Q: What does r2SCAN+rVV10 give for C(0001) (graphite structure) covered by Rh(001) (remark: this method failed its lab check)?
A: The interfacial cleavage energy is 1.09 J m-2 and the adhesion work (no more than twice the surface energy of the metal) is 1.09 J m-2.
Experiment gives Rh on C (graphite) a work of adhesion of 3.185 J/m² (2273 K, liquid metal, carbon-free melt, non-equilibrium contact).

Q: What does r2SCAN+rVV10 give for Fm-3m Mg2Si(111) on Fd-3m Si(111)?
A: The work of separation (WoS) is 1.38 J m-2 and the potential step due to the interface dipole is -1.71 eV.

Task: estimate the r2SCAN+rVV10 result for a TbN(100) [Fm3̄m]/AlAsO₄(011̄2) [P3₁21] junction.
Answer: work of separation (WoS) 1.24 J m-2 and potential step due to the interface dipole -2.18 eV

Q: What does r2SCAN+rVV10 give for a NbAs(001) [I4₁md]/Zr₃GeO₈(001) [I4̄2m] junction (remark: this method failed a lab check: work of separation)?
A: The work of separation (WoS) is 1.49 J m-2.

Q: What does r2SCAN+rVV10 give for P6422 TaSi2(10-10) on Cmcm YGe3(010) (remark: the work of separation and contact potential missed their lab checks)?
A: The work of separation (WoS) is 2.44 J m-2 and the contact potential difference Φ(TaSi₂) − Φ(YGe₃) is -1.10 eV.

Task: estimate the r2SCAN+rVV10 result for an AlGaAs₂(001) [P4̄m2] [zincblende (100)]/PtP₂(100) [Pa3̄] junction.
Answer: work of separation (WoS) 1.73 J m-2

Task: estimate the r2SCAN+rVV10 result for a NbP(001) [I4₁md]/Mg₂NF(001) [I4₁/amd] junction (remark: this method failed a lab check: work of separation).
Answer: work of separation (WoS) 0.61 J m-2

Q: What does r2SCAN+rVV10 give for I41/a BaAu2O4(112) on Fm-3m BaS(100)?
A: The work of separation (WoS) is 1.20 J m-2.

Q: What does r2SCAN+rVV10 give for P-4m2 AlGaAs2(001) [zincblende (100)] on F-43m GaP(100), fit 2?
A: The interfacial separation energy per unit area is 2.81 J m-2 and the interface dipole barrier is -0.03 eV.

Q: What does r2SCAN+rVV10 give for a PtAl(111) [P2₁3]/Pr₂O₂Se(0001) [P3̄m1] junction (remark: this method failed a lab check: work of separation)?
A: The work of separation (WoS) is 1.49 J m-2.

Task: estimate the r2SCAN+rVV10 result for a ZrN(100) [Fm3̄m]/In₂O₃(100) [Ia3̄] junction (remark: this method failed a lab check: work of separation).
Answer: work of separation (WoS) 2.13 J m-2

Task: estimate the r2SCAN+rVV10 result for Mo₂C(101) (ζ-Fe2N structure) covered by Ag(111).
Answer: interfacial cleavage energy 2.30 J m-2, adhesion work (no more than twice the surface energy of the metal) 2.30 J m-2 and Young–Dupré contact angle 31 °

Task: estimate the r2SCAN+rVV10 result for a TiSi₂(010) [Cmcm]/Sr₃SiO(010) [Pnma] junction (remark: this method failed a lab check: work of separation).
Answer: work of separation (WoS) 1.20 J m-2

Task: estimate the r2SCAN+rVV10 result for a SiC(111)B [F4̄3m]/CaSnO₃(011̄2) [R3̄] junction.
Answer: work of separation (WoS) 2.10 J m-2, shortest nearest-neighbor distance across the interface 1.63 angstrom and potential step due to the interface dipole 1.47 eV

Task: estimate the r2SCAN+rVV10 result for Pm-3m ThTe(111) on R-3c Al2O3(0001) (remark: this method failed a lab check: work of separation).
Answer: work of separation (WoS) 1.65 J m-2

Task: estimate the r2SCAN+rVV10 result for a ScGe₂(010) [Cmcm]/NbP(001) [I4₁md] junction (remark: the work of separation and contact potential missed their lab checks).
Answer: work of separation (WoS) 2.65 J m-2 and contact potential difference Φ(ScGe₂) − Φ(NbP) 0.54 eV